According to PW91, a two-dimensional (2D) nanosheet of MgGeI4 (constrained to the CdGeI4 lattice) has an electron affinity of 3.44 eV.